Calculated properties

formula  symmetry  case  measured  method  remark  calculated band gap [eV]
NaBiHf2O6  R3  +2% uniaxial strain along [11-20]  -  TASK  -  4.67
AgRhSnS4  Imma, no. 74  -  -  HSE  -  1.65
NaLuRuH6  F-43m, no. 216  +2.25% shear strain between [110] and [001]  -  GGA-PBEsol  -  2.53
Zn2SiGeSe6  R3, no. 146  -  -  optPBE-vdW  -  0.00
PdTeSe4  C2/m, no. 12  -  -  r2SCAN+rVV10  -  0.00
delafossite YCuO2  R-3m, no. 166  -  YCuO2 (phase not stated): optical gap = 3.5 eV  B3LYP  -  4.46
TaTiSi4  Amm2, no. 38  -  -  LAK  -  0.00
Li5NBr2  Immm, no. 71  -  -  HSE  -  3.28
ordered AlP0.8As0.2  I-4, no. 82  -  -  HLE16  -  2.78
ZrMo2Se8  C2/m  -  -  HSE06+D3(BJ)  -  0.00
Rh3Cd2Sb  P-3m1, no. 164  -  -  vdW-DF-cx  -  0.00
Ca4SnGeP4  Cm, no. 8  -  -  HSEsol  -  0.71
TiTaCu2  P-6m2  -  -  TM  doubtful: the cell isn't fully relaxed  0.00
KCN  Pmmn  -  -  GGA-PBEsol  -  5.03
LiNbO3-type ZnPbO3  -  -  -  GGA-PBEsol  -  0.00
VAsP  C2/m, no. 12  on the lattice of NbAsP  -  WC  -  0.00